DD-r²SCAN predicts that Li on Al's site next to S on N's site in wurtzite AlN (P63mc) (in its lowest form at each charge) (remark: not checked against measurements) has a lowest principal elastic dipole moment at charge 0 (positive sign: defect expands the lattice) of 13.4 eV, a second-largest principal component of the elastic dipole tensor for charge state 0 (positive if the defect expands the lattice) of 20.4 eV and an elastic dipole tensor, max. principal value (q = 0, > 0 for expansion) of 20.4 eV.
r²SCAN gives a complex of a N substitutional on P and an O substitutional on P in InP (charge +1, Cs symmetry, local vibrational mode: the 4th highest of 6) (remark: the structure may be metastable in r2SCAN) a harmonic vibrational frequency of 392 1/cm and a harmonic wavenumber after ¹⁶O → ¹⁸O isotopic substitution of the defect's oxygen of 372 1/cm.